DFT results

Y2Ni2Ga (space group Immm) by r²SCAN => ω$_{p}$ 3.9 eV, root-mean-square Fermi velocity 0.44 ×10⁶ m/s, density of states at the Fermi level for both spins 0.56 per eV per atom, electron-phonon coupling strength 0.39, transport electron-phonon coupling constant 0.40, phonon energy at 50% of the integrated transport EPC strength λ$_{tr}$ 15 meV